Computed values

We ran r2SCAN+rVV10 on a gain peak (mostly the antisymmetric N-H stretch of NH2 bonded to Hf) in the infrared difference spectrum (after less before, reacting groups only, field normal to the surface, 20 cm-1 line width) of the step O-HfCl3* + NH3 → O-HfCl2(NH2)* + HCl (earlier: HfCl4 binds at O-H and loses Cl as HCl) on hydroxylated (101) face of α-cristobalite SiO2 with 4.9 OH nm⁻² present as single silanols (cell covering 1.6 square nanometres) (remark: such values missed their lab check in r2SCAN+rVV10; the product may have lower forms) and found that its wave number (harmonic) is 3565 cm⁻¹.

When an O atom (bonded to 2 Ga and 1 Zn; 3.91 Å from the defect) at an O vacancy (charge +2; the missing O was bonded to 2 Ga and 1 Zn; nearest metals Ga at 2.1 Å, Ga at 2.7 Å, Zn at 2.7 Å, Ga at 3.4 Å and Zn at 3.9 Å) in amorphous InGaZnO4 quenched at 270 K/ps is calculated with LAK on r2SCAN geometries (remark: such values missed their lab check; a learned potential made the glass), the oxygen-17 quadrupolar coupling C_Q is 4.95 MHz.